Simulation summary

At the r²SCAN level, ordered Zn0.25Hg0.75Se0.5S0.25Te0.25 in Pm shows an atomic volume of 28.2 Å³/atom.
According to TASK, Cd4SnS5 in I4/mmm (using the Pb4SnS5 cell parameters) has a density of states within about 0.2 eV of the Fermi energy of 0.043 states/eV per atom.
According to PET-OMAD-S (machine-learned potential), Pb3ZnSeTe3 in Amm2 has an incompressibility of 31 GPa.
According to MACE-MPA-0 (machine-learned potential), InB3P2As2 in Amm2 (remark: without LO-TO splitting) has a maximum zone-center phonon frequency (no LO-TO splitting) of 574 cm-1.
At the HSE06+BSE level, β-KrF2 shows a binding energy E_bind of the lowest momentum-direct exciton of 4.346 eV and an energy of the first bright exciton of 4.267 eV.
According to r²SCAN, Ag2HgGeSe2Te2 in Fmm2 (under uniaxial strain of +3% in the [100] direction, other dimensions fixed) (remark: without LO-TO splitting) has a maximum zone-center phonon frequency (no LO-TO splitting) of 234 cm-1.
According to GGA-PBEsol, In3Ga2Al2As7 in I-4m2 (remark: without LO-TO splitting) has a maximum zone-center phonon frequency (no LO-TO splitting) of 363 cm-1.
According to GGA-PBEsol, TaPd2 in Immm (-2.25% uniaxial deformation along [001]) (remark: without LO-TO splitting) has a maximum zone-center phonon frequency (no LO-TO splitting) of 220 cm-1.